- TiCuIn [Cmcm]: DFT (r2SCAN) 3d orbital population per Ti atom (occupied states) 3.0, occupied Ti 3d band center relative to the Fermi level -1.63 eV, 3d orbital population per Cu atom (occupied states) 9.7, occupied Cu 3d band center relative to the Fermi level -3.65 eV, 5s orbital population per In atom (occupied states) 1.2, occupied In 5s band center relative to the Fermi level -6.62 eV
- triclinic C16H18CuO10 [#2]: r2SCAN+rVV10 2p orbital population per O atom (occupied states) 4.8, O 2p-band center vs. VBM (occupied states) -4.07 eV